Computed values

## Rb2CrH5 (P4/mmm)
PBEsol results
remark: not the ground state
largest spin moment on one atom: 2.269 μB

## HfTi5N5 (P-1, no. 2)
r2SCAN results
lattice constant a: 4.311 Å
lattice constant b: 5.259 Å
lattice constant c: 6.043 Å

## Ba4GeTeI2 (P2/m, no. 10), Si substitutional on Ge, sublattice concentration 1/4
r2SCAN+D3(BJ)+SOC results
remark: doubtful: it includes the strain energy of another functional's geometry
substitution energy: 0.60 eV

## Ca2Cu4AlGe3 (P-4m2), neutral Ge vacancy (5-fold site), 30-atom cell, from the pure elements
r2SCAN results
defect formation energy: 2.22 eV

## InGa2 (Fd-3m, no. 227), Sn substitutional on Ga, sublattice concentration 1/16
HSE12s results
remark: doubtful
density of states within about 0.4 eV of the Fermi level: 0.406 states/eV per atom

## Sc4IrCu2In (R-3m)
HSE06 results
density of states within about 0.2 eV of the Fermi level: 0.495 states/eV per atom

## Ag2Fe2Rh8AlGa3 (I4/mmm)
PET-OMat-S (machine-learned potential) results
shear modulus (Hill average): 63.44 GPa
Young's modulus (Hill average): 170.3 GPa
highest zone-centre vibration of the computed cell: 315.6 cm⁻¹
energy of mixing from AgFeRh4Al2 and AgFeRh4Ga2 in the P4/mmm structure: -5.737 meV/atom
Poisson's ratio (Hill average): 0.342
longitudinal speed of sound in a polycrystal: 5.125 km/s

## SrScAgTe2Se (Cmc21)
r2SCAN results
mean distance from Se to its 3 nearest neighbours: 2.723 Å

## K2Li2SnTe4 (Fmm2, no. 42), (110) surface, 4.3 Å thin film
PBEsol results
ionization energy: 5.24 eV

## C40 tantalum digermanide, Na substitutional on Ta, 11.1% Na substitution
TASK results
density of states within about 0.4 eV of the Fermi level: 0.277 states/eV per atom

## Mg3Pd2AuGa3 (P-62m, no. 189), Mn substitutional on Mg, sublattice concentration 1/9
PBEsol results
density of states within about 0.4 eV of the Fermi level: 0.340 states/eV per atom
spin polarisation near the Fermi level: -3.92 %
net spin moment of the cell: 4.064 μB
largest spin moment on one atom: 3.823 μB

## Hf3Co3Ga (Cmcm, no. 63), Si substitutional on Ga, sublattice concentration 1/6
r2SCAN results
substitution energy: -0.48 eV